| compound | system | functional | remark | mean energy of the lowest minority-spin Ti d level in the conduction band (above the valence band edge) [eV] | bottom of the lowest minority-spin Ti d level in the conduction band (above the valence band edge) [eV] | top of the lowest minority-spin Ti d level in the conduction band (above the valence band edge) [eV] | filling of the lowest minority-spin Ti d level in the conduction band [%] | share on Ti of the lowest minority-spin Ti d level in the conduction band [%] |
|---|---|---|---|---|---|---|---|---|
| InGaZnO4 (R3m) with Ti on 25% of the Ga sites (3.1×10²¹ cm⁻³) | crystal with Ga and Zn in separate layers, periodic array of neutral dopants, at the undoped r2SCAN lattice, no spin-orbit coupling | LAK on r2SCAN geometries | not checked against measurements; dopant states pin the Fermi level, so the carrier count is an estimate | 4.17 | 3.97 | 4.29 | 0.0 | 68 |